DFT results

Q: What does vdW-DF-cx give for Zr2WSi2 (P4/mbm)?
A: The D(E) averaged from about 0.2 eV below to about 0.2 eV above E_F is 0.337 states/eV per atom.

Q: What does GGA-PBEsol give for TaCoRh (C2/m) (-1.5% biaxial strain in the (001) plane)?
A: The D(E) averaged from about 0.2 eV below to about 0.2 eV above E_F is 0.747 states/eV per atom, the elastic strain energy is 8.888 meV/atom and the avg. in-plane stress (+ = tension) is -7.181 GPa.

Q: What does MS2 give for lutetium (#194) (biaxial ε_∥ = +3%, (112̄0) plane)?
A: The D(E) averaged from about 0.2 eV below to about 0.2 eV above E_F is 1.729 states/eV per atom, the mean carrier speed at the Fermi energy is 2.845 10⁵ m/s, the elastic strain energy is 20.33 meV/atom and the avg. in-plane stress (+ = tension) is 4.050 GPa.

Q: What does LDA give for Al2 Cu1 Ir1 (#187)?
A: The D(E) averaged from about 0.2 eV below to about 0.2 eV above E_F is 0.529 states/eV per atom and the mean carrier speed at the Fermi energy is 5.022 10⁵ m/s.

Q: What does r²SCAN give for ZrNbSiC (P63mc)?
A: The D(E) averaged from about 0.2 eV below to about 0.2 eV above E_F is 0.513 states/eV per atom.

Q: What does revTPSS give for Hf1 Mo1 S3 Te1 (#156) (same cell size and shape as TiMoS₃Te)?
A: The D(E) averaged from about 0.2 eV below to about 0.2 eV above E_F is 0.287 states/eV per atom.

Task: estimate the GGA-PBEsol result for Ge1 Pt1 V1 (#11).
Answer: D(E) averaged from about 0.2 eV below to about 0.2 eV above E_F 0.515 states/eV per atom, G_H 81.49 GPa, Hill Young's modulus E_H 215.9 GPa, Poisson's ratio ν_H in the Hill approximation 0.325, longitudinal sound velocity v_l (polycrystalline) 5.038 km/s and aggregate shear-wave velocity V_S 2.565 km/s

Task: estimate the PBEsol+SOC result for TaVMoCu (F-43m).
Answer: D(E) averaged from about 0.2 eV below to about 0.2 eV above E_F 1.111 states/eV per atom, maximum site-projected spin moment 0.395 μB and maximum magnitude of the site-projected orbital moment 0.031 μB

Q: What does HSE give for NiAs-type titanium arsenide (#194) (sheared by +4.5% between the [112̄0] and [11̄00] axes)?
A: The D(E) averaged from about 0.2 eV below to about 0.2 eV above E_F is 0.579 states/eV per atom and the mean carrier speed at the Fermi energy is 3.129 10⁵ m/s.

Q: What does LAK give for Ag2 Br6 Ru1 (#225) (remark: not the ground state)?
A: The D(E) averaged from about 0.2 eV below to about 0.2 eV above E_F is 0.443 states/eV per atom, the spin polarisation of the electronic states near the Fermi level is -100 % and the maximum site-projected spin moment is 1.415 μB.

Q: What does r2SCAN+SOC give for Ni1 O2 Pd1 (#166) (biaxial ε_∥ = +0.5%, (0001) plane)?
A: The D(E) averaged from about 0.2 eV below to about 0.2 eV above E_F is 0.594 states/eV per atom, the mean carrier speed at the Fermi energy is 3.043 10⁵ m/s, the elastic strain energy is 0.552 meV/atom and the avg. in-plane stress (+ = tension) is 1.641 GPa.

Q: What does revTPSS give for Al7 Ba2 Cu1 (#115) (remark: doubtful)?
A: The D(E) averaged from about 0.2 eV below to about 0.2 eV above E_F is 0.359 states/eV per atom.

Task: estimate the HSE result for Ca2Rh3Ni (R-3m) (+2% uniaxial strain along [1-100]).
Answer: D(E) averaged from about 0.2 eV below to about 0.2 eV above E_F 0.571 states/eV per atom, elastic strain energy 2.904 meV/atom and axial stress under uniaxial loading (tensile positive) 2.769 GPa

Task: estimate the GGA-PBEsol result for O1 Se2 V1 Y1 (#12) (at p = 2.5 GPa).
Answer: D(E) averaged from about 0.2 eV below to about 0.2 eV above E_F 0.717 states/eV per atom, spin polarisation of the electronic states near the Fermi level 95.09 % and maximum site-projected spin moment 1.716 μB

Task: estimate the r²SCAN result for Cu1 La1 Y1 Zn1 (#216) (same cell size and shape as LaYAgZn).
Answer: D(E) averaged from about 0.2 eV below to about 0.2 eV above E_F 0.785 states/eV per atom, mean carrier speed at the Fermi energy 3.927 10⁵ m/s, Drude plasma energy ħω_p averaged over directions 3.893 eV and orientation-averaged ρλ product 15.54 10⁻¹⁶ Ω m²

Task: estimate the SOGGA result for P1 Rh1 Ru1 (#216).
Answer: D(E) averaged from about 0.2 eV below to about 0.2 eV above E_F 0.958 states/eV per atom, mean carrier speed at the Fermi energy 4.765 10⁵ m/s, G_H 82.67 GPa, Hill Young's modulus E_H 225.2 GPa, c11 514.0 GPa and c12 150.6 GPa

Task: estimate the r²SCAN result for Mg1 S1 Y3 (#221).
Answer: D(E) averaged from about 0.2 eV below to about 0.2 eV above E_F 0.640 states/eV per atom

Q: What does SCAN give for Ga2 Pd1 Pt1 Ti2 (#187)?
A: The D(E) averaged from about 0.2 eV below to about 0.2 eV above E_F is 0.570 states/eV per atom.

Task: estimate the MS-B86bl result for Zr2TiCu (P42/mmc).
Answer: D(E) averaged from about 0.2 eV below to about 0.2 eV above E_F 1.254 states/eV per atom

Q: What does r²SCAN give for hcp Ag (P63/mmc) (+0.75% shear strain between [11-20] and [0001])?
A: The D(E) averaged from about 0.2 eV below to about 0.2 eV above E_F is 0.267 states/eV per atom, the mean carrier speed at the Fermi energy is 14.26 10⁵ m/s, the elastic strain energy is 0.033 meV/atom and the shearing stress (τ) is 0.136 GPa.

Q: What does HSE give for RhNi2Sn (P4/mmm)?
A: The D(E) averaged from about 0.2 eV below to about 0.2 eV above E_F is 0.254 states/eV per atom, the spin polarisation of the electronic states near the Fermi level is -34.73 % and the maximum site-projected spin moment is 0.684 μB.

Task: estimate the LDA result for Al3 Mo4 (#191).
Answer: D(E) averaged from about 0.2 eV below to about 0.2 eV above E_F 0.538 states/eV per atom

Task: estimate the LDA result for Nb1 Ni1 Te1 (#156).
Answer: D(E) averaged from about 0.2 eV below to about 0.2 eV above E_F 0.851 states/eV per atom and mean carrier speed at the Fermi energy 2.741 10⁵ m/s

Q: What does TPSS give for BaPdAgIn (R3m)?
A: The D(E) averaged from about 0.2 eV below to about 0.2 eV above E_F is 0.577 states/eV per atom and the mean carrier speed at the Fermi energy is 5.612 10⁵ m/s.

Task: estimate the vdW-DF-cx result for Hf2InC (R3m).
Answer: D(E) averaged from about 0.2 eV below to about 0.2 eV above E_F 0.248 states/eV per atom, mean carrier speed at the Fermi energy 6.167 10⁵ m/s and energy relative to the P63/mmc phase 26.28 meV/atom

Task: estimate the LDA result for As4 Be1 Pb1 Si1 Zn1 (#82).
Answer: D(E) averaged from about 0.2 eV below to about 0.2 eV above E_F 0.034 states/eV per atom

Q: What does r²SCAN give for Au1 Pt2 (#164)?
A: The D(E) averaged from about 0.2 eV below to about 0.2 eV above E_F is 1.105 states/eV per atom, the mean carrier speed at the Fermi energy is 4.363 10⁵ m/s, the Drude plasma energy ħω_p averaged over directions is 7.109 eV, the unscreened plasma energy in the basal plane is 7.505 eV, the bare c-axis plasma frequency ω_p,c is 6.239 eV and the orientation-averaged ρλ product is 5.796 10⁻¹⁶ Ω m².

Q: What does MS2 give for Ir1 Mo2 Rh1 (#123)?
A: The D(E) averaged from about 0.2 eV below to about 0.2 eV above E_F is 0.510 states/eV per atom and the mean carrier speed at the Fermi energy is 7.047 10⁵ m/s.

Q: What does WC give for Y3RuAu2 (P4/mmm)?
A: The D(E) averaged from about 0.2 eV below to about 0.2 eV above E_F is 0.615 states/eV per atom.

Q: What does GGA-PBEsol give for CuZn3Te4 (P-43m) (-1% biaxial strain in the (110) plane)?
A: The D(E) averaged from about 0.2 eV below to about 0.2 eV above E_F is 0.458 states/eV per atom, the elastic strain energy is 1.331 meV/atom and the avg. in-plane stress (+ = tension) is -0.830 GPa.

Task: estimate the HISS result for Ga1 Ge1 Ir1 (#216) (same cell size and shape as CoGaGe).
Answer: D(E) averaged from about 0.2 eV below to about 0.2 eV above E_F 0.341 states/eV per atom and mean carrier speed at the Fermi energy 10.95 10⁵ m/s

Q: What does r2SCAN+rVV10 give for InBNP (Pmc21)?
A: The D(E) averaged from about 0.2 eV below to about 0.2 eV above E_F is 0.067 states/eV per atom.